Computed values

[DFT-PBE] 6R-CaSi2 (R-3m), (11-20) surface, 9.7 Å film: electronic density of states near the Fermi level (within about 0.2 eV) = 0.347 states/eV per atom